{"compound": "Ti2Au", "space_group": "I4/mmm", "method": "PET-OMat-S (machine-learned potential)", "VRH shear modulus G [GPa]": 50.92, "Young's modulus (Voigt–Reuss–Hill average) [GPa]": 134.8, "second-order elastic constant C11 [GPa]": 188.5, "second-order elastic constant C12 [GPa]": 70.03, "second-order elastic constant C13 [GPa]": 117.3, "second-order elastic constant C33 [GPa]": 171.2}
{"compound": "P2S3", "space_group": "Pnma", "method": "PET-OMat-S+D3(BJ) (machine-learned potential)", "VRH shear modulus G [GPa]": 11.61, "Young's modulus (Voigt–Reuss–Hill average) [GPa]": 29.75, "VRH Poisson's ratio": 0.282}